Y3Zn2Al3 [#63] / HSE12 / near-Fermi-level density of states (DOS, window half-width ≈ 0.4 eV) 0.490 states/eV per atom
In2AlP3 [#4], neutral P monovacancy (VP) (next to 3 Al and 1 In), 24-atom simulation cell / HSE06 / theoretical width of the largest electronic gap close to E_F 0.428 eV / theoretical E_gap (HOMO-LUMO) 0.000 eV
Ag2Al [#8], neutral Ag monovacancy (VAg) (site 1 of 4), supercell of 36 atoms, under aluminum-rich conditions / r2SCAN+SOC (remark: doubtful: it includes the strain energy of another functional's geometry) / E_f 0.73 eV
TiV2WSi2 [#6] / PBEsol / bulk modulus K 195 GPa
Li4RuH6 [#167], neutral Li monovacancy (VLi) (6-fold site), 44-atom simulation cell / PBEsol / total magnetization of the cell 1 μ_B / highest spin magnetic moment among all atomic sites 0.240 μ_B
YScO3 [#148], (10-11) facet, 18.2 Å thick film / HSE06 / average nearest-neighbor distance ⟨d_NN⟩ 2.078 Å / separation of the film's two opposite outermost atomic planes 17.52 Å / shortest interatomic distance 1.930 Å
Ti5In2N3 [#166], Ga-for-In substitution (GaIn), 1 out of 8 / LDA / near-Fermi-level density of states (DOS, window half-width ≈ 0.4 eV) 0.521 states/eV per atom
alpha-TeVO4, (001) facet, 18.1 Å thick film / HSE12 / highest spin magnetic moment among all atomic sites 0.839 μ_B
TiGeO4 [#18] / GW (G0W0 from r2SCAN) / theoretical width of the largest electronic gap close to E_F 3.964 eV / theoretical E_gap (HOMO-LUMO) 3.964 eV
MgScPt4Si2 [#38] / HSE06 / near-Fermi-level density of states (DOS, window half-width ≈ 0.4 eV) 0.238 states/eV per atom
Ga3AlSe4 [#156], In-for-Al substitution (InAl) (site 2 of 2), doped with 12.5% indium / LDA / theoretical width of the largest electronic gap close to E_F 0.911 eV / theoretical E_gap (HOMO-LUMO) 0.911 eV
HfSnS4, P-for-S substitution (PS) (next to 1 Hf and 2 Sn) in a sheet, doped with 12.5% phosphorus / LDA (remark: doubtful) / electron affinity (EA) 6.15 eV
Cs2TlMnCl6 [#225], (110) facet, 7.5 Å thick film / LDA / electron affinity (EA) 5.44 eV
ScCoBN [#129], (100) facet, 8.2 Å thick film / PBEsol+DMFT / largest screened d-shell local moment in the paramagnetic phase 0.312 μ_B / maximum instantaneous local moment of a d shell 1.460 μ_B / quasiparticle mass enhancement 1.307
RuIr [#187], (11-20) facet, 4.1 Å thick film / HSE06 (remark: doubtful: it includes the strain energy of another functional's geometry) / specific surface energy 3.35 J m⁻²
HfTi4N4 [#87], neutral Ti monovacancy (VTi), 36-atom host supercell, chemical potentials taken from the elemental phases / r2SCAN / E_f 3.25 eV
NiCo2S4 [#141], Fe-for-Ni substitution (FeNi), 1 out of 4 / r2SCAN / near-Fermi-level density of states (DOS, window half-width ≈ 0.4 eV) 0.568 states/eV per atom
MgSc2Au4In, film, in (11-20) orientation,, film thickness ~12 Å, {110}-oriented with respect to the parent cubic axes / r2SCAN / near-Fermi-level density of states (DOS, window half-width ≈ 0.2 eV) 0.507 states/eV per atom
PbCdBr2I2 [C2/m] / rVV10 / electron effective mass 0.33 m₀
TaWCo4 [#186] / r2SCAN / near-Fermi-level density of states (DOS, window half-width ≈ 0.4 eV) 1.368 states/eV per atom
Hf4N3 [#160] / PBEsol / cell parameter a 3.160 Å / length of lattice vector c 31.38 Å
URhIn [P-62m] / PET-OMat-S (machine-learned potential) (remark: doubtful: it relaxed to a cell whose proportions differ from the given one's by over 8%) / mean atomic volume 21.2 Å³/atom
In2Ga3AlAs6 [#115], Cd-for-Ga substitution (CdGa) (site 2 of 2), 1 out of 6 / SCAN+rVV10 / theoretical width of the largest electronic gap close to E_F 0.311 eV / theoretical E_gap (HOMO-LUMO) 0.000 eV
CoCl3, neutral Co vacancy in a sheet, 32-atom cell, Cl-rich / mBEEF (remark: doubtful: it includes the strain energy of another functional's geometry) / E_f 3.78 eV